DFT results

Task: estimate the RPBE//r2SCAN+rVV10 result for the reaction Hf(MeCp)2Me2 → Hf(MeCp)Me2* + MeCp* (Hf(MeCp)2Me2 = dimethylbis(methylcyclopentadienyl)hafnium) on clean TiN(100) surface (1.78 nm² cell) (remark: r2SCAN+rVV10 missed its lab check on barriers).
Answer: barrier height measured from the adsorbed state 1.80 eV and energy of the transition state with respect to the separated reactants 2.39 eV

Q: What does r2SCAN+rVV10 give for the reaction C8H17S* + H* → OctSH at a full inhibitor layer of 1-octanethiol (bound by OctSH + OH* → C8H17S* + H2O; 4.2 per nm²) on amorphous HfO2 surface with an OH density of 6.7 nm⁻² (1.19 nm² cell) (remark: this method missed its lab check on layers' densities and losses; one patch of a glass that a learned potential made)?
A: The barrier height is 0.60 eV, the energy of reaction to the adsorbed products is -0.26 eV, the energy of reaction to the separated products is 1.24 eV and the energy required to desorb the gaseous product is 1.49 eV.